Calculated properties

Q: What does r²SCAN give for tetragonal AlCu$_{5}$Ag$_{2}$ (space group I4/mmm)?
A: The crystallographic density D$_{x}$ is 8.740 g/cc, the average distance from each atom to its closest neighbor is 2.653 angstrom, the a is 5.349 angstrom, the unit-cell edge length c is 7.444 angstrom and the mean bond length between the Cu site and its 12 nearest neighbours is 2.660 angstrom.

Task: estimate the r²SCAN result for KRbCdFCl3 (space group Imm2).
Answer: crystallographic density D$_{x}$ 3.211 g/cc, average distance from each atom to its closest neighbor 2.671 angstrom, a 4.411 angstrom, b-axis lattice constant 5.182 angstrom, unit-cell edge length c 16.40 angstrom and mean interatomic distance between rubidium and its 9 nearest neighbouring atoms 3.371 angstrom

Task: estimate the r²SCAN result for tetragonal ordered Cd$_{0.6}$Hg$_{0.4}$Te (space group I$\bar{4}$m2).
Answer: crystallographic density D$_{x}$ 6.465 g/cc, average distance from each atom to its closest neighbor 2.840 angstrom, a 4.648 angstrom, unit-cell edge length c 32.73 angstrom and mean bond length between the Hg site and its 4 nearest neighbours 2.847 angstrom

Task: estimate the r²SCAN result for monoclinic Au$_{2}$RbCs$_{5}$Br$_{4}$ (space group C2).
Answer: crystallographic density D$_{x}$ 4.261 g/cc, average distance from each atom to its closest neighbor 3.568 angstrom, a 8.863 angstrom, b-axis lattice constant 15.41 angstrom, unit-cell edge length c 8.858 angstrom and angle between the a and c axes of the conventional cell 109.5 deg

Q: What does r²SCAN give for Rb2LaBiTeS3 (space group Pm)?
A: The crystallographic density D$_{x}$ is 4.730 g/cc, the average distance from each atom to its closest neighbor is 2.976 angstrom, the a is 7.568 angstrom, the b-axis lattice constant is 4.350 angstrom, the unit-cell edge length c is 8.339 angstrom and the angle between the a and c axes of the conventional cell is 108.3 deg.

Q: What does r²SCAN give for monoclinic AlZnCo$_{3}$Ca (space group P2/m)?
A: The crystallographic density D$_{x}$ is 5.627 g/cc, the average distance from each atom to its closest neighbor is 2.516 angstrom, the a is 5.042 angstrom, the b-axis lattice constant is 3.938 angstrom, the unit-cell edge length c is 5.184 angstrom and the angle between the a and c axes of the conventional cell is 117.6 deg.

Q: What does r²SCAN give for Hf3V2In (space group Cmmm)?
A: The crystallographic density D$_{x}$ is 10.59 g/cc, the average distance from each atom to its closest neighbor is 2.881 angstrom, the a is 4.828 angstrom, the b-axis lattice constant is 14.31 angstrom, the unit-cell edge length c is 3.416 angstrom and the mean bond length between the V site and its 12 nearest neighbours is 3.079 angstrom.

Task: estimate the GGA-PBEsol result for triclinic ordered Al$_{1.5}$Ga$_{0.5}$Te$_{3}$ (space group P1).
Answer: crystallographic density D$_{x}$ 4.892 g/cc, average distance from each atom to its closest neighbor 2.596 angstrom, a 7.232 angstrom, b-axis lattice constant 7.232 angstrom, unit-cell edge length c 7.298 angstrom and mean interatomic distance between aluminum and its 4 nearest neighbouring atoms 2.637 angstrom

Q: What does HSE give for trigonal V$_{2}$ZrSrO$_{8}$ (space group P$\bar{3}$m1)?
A: The crystallographic density D$_{x}$ is 3.604 g/cc, the average distance from each atom to its closest neighbor is 1.795 angstrom, the a is 5.607 angstrom, the unit-cell edge length c is 6.917 angstrom and the mean bond length between the Zr site and its 6 nearest neighbours is 2.075 angstrom.

Q: What does r²SCAN give for CuAg4Sn (space group C2/m)?
A: The crystallographic density D$_{x}$ is 9.788 g/cc, the average distance from each atom to its closest neighbor is 2.720 angstrom, the a is 9.444 angstrom, the b-axis lattice constant is 4.438 angstrom, the unit-cell edge length c is 5.655 angstrom and the angle between the a and c axes of the conventional cell is 118.5 deg.

Q: What does GGA-PBEsol give for tetragonal CdMn$_{2}$Si (space group P4/mmm)?
A: The crystallographic density D$_{x}$ is 7.801 g/cc, the average distance from each atom to its closest neighbor is 2.510 angstrom, the a is 2.724 angstrom, the unit-cell edge length c is 7.181 angstrom and the mean bond length between the Cd site and its 14 nearest neighbours is 2.918 angstrom.

Task: estimate the r²SCAN result for SrGaInS4 (space group P4/nbm).
Answer: crystallographic density D$_{x}$ 3.821 g/cc, average distance from each atom to its closest neighbor 2.474 angstrom, a 7.488 angstrom, unit-cell edge length c 6.206 angstrom and mean bond length between the In site and its 4 nearest neighbours 2.445 angstrom

Q: What does r²SCAN give for cubic TiNa$_{2}$TeO$_{6}$ (space group Fm$\bar{3}$m)?
A: The crystallographic density D$_{x}$ is 4.667 g/cc, the average distance from each atom to its closest neighbor is 2.064 angstrom, the a is 7.673 angstrom and the mean bond length between the Na site and its 12 nearest neighbours is 2.713 angstrom.

Task: estimate the GGA-PBEsol result for CoPt2Cu3 (space group Cmcm).
Answer: crystallographic density D$_{x}$ 14.00 g/cc, average distance from each atom to its closest neighbor 2.578 angstrom, a 7.875 angstrom, b-axis lattice constant 4.550 angstrom, unit-cell edge length c 8.470 angstrom and mean interatomic distance between cobalt and its 12 nearest neighbouring atoms 2.608 angstrom

Q: What does HSE give for rhombohedral ordered Mg$_{0.25}$Zn$_{0.75}$S (space group R3m)?
A: The crystallographic density D$_{x}$ is 3.510 g/cc, the average distance from each atom to its closest neighbor is 2.358 angstrom, the a is 3.875 angstrom, the unit-cell edge length c is 38.06 angstrom and the mean bond length between the S site and its 4 nearest neighbours is 2.375 angstrom.

Q: What does r²SCAN give for hexagonal SrO (space group P6$_{3}$mc)?
A: The crystallographic density D$_{x}$ is 3.962 g/cc, the average distance from each atom to its closest neighbor is 2.410 angstrom, the a is 4.002 angstrom, the unit-cell edge length c is 12.52 angstrom and the average Sr-site bond length (first coordination sphere) is 2.575 angstrom.
As measured, SrO (cubic, Fm-3m) has a density of 5.1 g/cm³ (298 K).

Q: What does r²SCAN give for SnSiGe2 (space group Pm)?
A: The crystallographic density D$_{x}$ is 4.850 g/cc, the average distance from each atom to its closest neighbor is 2.455 angstrom, the a is 7.157 angstrom, the b-axis lattice constant is 4.132 angstrom, the unit-cell edge length c is 7.170 angstrom and the angle between the a and c axes of the conventional cell is 109.4 deg.

Task: estimate the r²SCAN result for cubic Ag$_{4}$CdCa (space group F$\bar{4}$3m).
Answer: crystallographic density D$_{x}$ 7.936 g/cc, average distance from each atom to its closest neighbor 2.941 angstrom, a 7.877 angstrom and mean bond length between the Cd site and its 16 nearest neighbours 3.301 angstrom

Q: What does r²SCAN give for rhombohedral CuGePTe (space group R3m)?
A: The crystallographic density D$_{x}$ is 5.295 g/cc, the average distance from each atom to its closest neighbor is 2.345 angstrom, the a is 4.013 angstrom, the unit-cell edge length c is 19.88 angstrom and the mean bond length between the Te site and its 4 nearest neighbours is 2.528 angstrom.

Task: estimate the r²SCAN result for tetragonal Rh$_{3}$Nb$_{2}$Mg (space group P4/mmm).
Answer: crystallographic density D$_{x}$ 9.295 g/cc, average distance from each atom to its closest neighbor 2.721 angstrom, a 2.951 angstrom, unit-cell edge length c 10.64 angstrom and mean bond length between the Nb site and its 8 nearest neighbours 2.752 angstrom

Task: estimate the r²SCAN result for orthorhombic Bi$_{3}$Pd$_{4}$Zr$_{3}$As (space group I222).
Answer: crystallographic density D$_{x}$ 9.087 g/cc, average distance from each atom to its closest neighbor 2.690 angstrom, a 6.375 angstrom, b-axis lattice constant 6.520 angstrom, unit-cell edge length c 12.32 angstrom and mean interatomic distance between arsenic and its 4 nearest neighbouring atoms 2.685 angstrom

Task: estimate the r²SCAN result for rhombohedral In$_{2}$BaP$_{2}$ (space group R$\bar{3}$m).
Answer: crystallographic density D$_{x}$ 5.065 g/cc, average distance from each atom to its closest neighbor 2.771 angstrom, a 4.201 angstrom, unit-cell edge length c 27.60 angstrom and mean bond length between the Ba site and its 6 nearest neighbours 3.219 angstrom

Task: estimate the r²SCAN result for monoclinic In$_{4}$La$_{4}$SeS (space group C2/m).
Answer: crystallographic density D$_{x}$ 6.485 g/cc, average distance from each atom to its closest neighbor 2.952 angstrom, a 15.98 angstrom, b-axis lattice constant 4.595 angstrom, unit-cell edge length c 7.961 angstrom and angle between the a and c axes of the conventional cell 99.52 deg

Task: estimate the r²SCAN result for tetragonal AgCu$_{2}$Ti (space group P4mm).
Answer: crystallographic density D$_{x}$ 8.275 g/cc, average distance from each atom to its closest neighbor 2.573 angstrom, a 2.810 angstrom, unit-cell edge length c 7.187 angstrom and mean bond length between the Ag site and its 13 nearest neighbours 2.846 angstrom